Simulation summary

- MoPd2Au2 (P-3m1, trigonal): BLYP density of electronic states g(E) within roughly 0.2 eV on either side of the Fermi level 0.737 states/eV per atom
- SiTe (R-3m, rhombohedral), two-dimensional crystal, 2-layer: rev-vdW-DF2 density of electronic states g(E) within roughly 0.2 eV on either side of the Fermi level 0.121 states/eV per atom
- ZrNi2Si2 (P4/nmm, tetragonal): DFT-r2SCAN density of electronic states g(E) within roughly 0.2 eV on either side of the Fermi level 0.394 states/eV per atom
- Ni2AlP (P21/c, monoclinic), (010)-oriented surface, 5.4 Å thick film: r²SCAN+rVV10 (remark: doubtful) density of electronic states g(E) within roughly 0.2 eV on either side of the Fermi level 0.434 states/eV per atom
- Ti2TaIr (P4/mmm, tetragonal): v2-sregTM density of electronic states g(E) within roughly 0.2 eV on either side of the Fermi level 0.850 states/eV per atom, mean magnitude of the group velocity on the Fermi surface 3.656 10⁵ m/s
- LaFeSi2 (R-3m), (11-20) surface, 7.8 Å film: DFT-PBEsol (remark: doubtful) density of electronic states g(E) within roughly 0.2 eV on either side of the Fermi level 0.851 states/eV per atom, spin polarisation in the vicinity of the Fermi level -2.34 %, maximum atom-resolved spin moment 1.923 μB
- VB2, (10-11) film, about 8 Å thick, with Ti for the outermost V: mBEEF density of electronic states g(E) within roughly 0.2 eV on either side of the Fermi level 0.272 states/eV per atom
- Sc5GeS5 (C2/m, monoclinic), (010)-oriented surface, 7.8 Å thick film: DFT-PBEsol density of electronic states g(E) within roughly 0.2 eV on either side of the Fermi level 0.308 states/eV per atom
- Hf2ZnC (P63/mmc, hexagonal), (10-10)-oriented surface, 11.2 Å thick film: DFT-r2SCAN density of electronic states g(E) within roughly 0.2 eV on either side of the Fermi level 0.596 states/eV per atom
- Pt3TeS5 (Cm, monoclinic): rVV10 density of electronic states g(E) within roughly 0.2 eV on either side of the Fermi level 0.115 states/eV per atom, Voigt–Reuss–Hill shear modulus 32.10 GPa, E_Hill 79.24 GPa, Voigt-Reuss-Hill Poisson ratio ν_VRH 0.234
- Ni6SnTeSe (I4mm): DFT-PBEsol density of electronic states g(E) within roughly 0.2 eV on either side of the Fermi level 0.667 states/eV per atom, Voigt–Reuss–Hill shear modulus 55.54 GPa, E_Hill 146.9 GPa, stiffness matrix element C11 206.4 GPa, stiffness matrix element C12 103.3 GPa, stiffness matrix element C13 108.2 GPa
- Y8Al (I4/mmm), (110) surface, 14.8 Å film: AM05 density of electronic states g(E) within roughly 0.2 eV on either side of the Fermi level 1.545 states/eV per atom
- Ti5ZnGa2 (I4/mmm), (100) surface, 4.0 Å film: DFT-r2SCAN density of electronic states g(E) within roughly 0.2 eV on either side of the Fermi level 1.293 states/eV per atom
- Cu2Sb2S5 (C2/m, monoclinic): r²SCAN+D3(BJ) density of electronic states g(E) within roughly 0.2 eV on either side of the Fermi level 0.555 states/eV per atom
- Mg5PdAg4 (P4/mmm, tetragonal), (110)-oriented surface, 9.2 Å thick film: DFT-HSE06 density of electronic states g(E) within roughly 0.2 eV on either side of the Fermi level 0.379 states/eV per atom
- Mo2Pd3 (I4/mmm, tetragonal), (101)-oriented surface, 8.1 Å thick film: DFT (LDA) density of electronic states g(E) within roughly 0.2 eV on either side of the Fermi level 1.065 states/eV per atom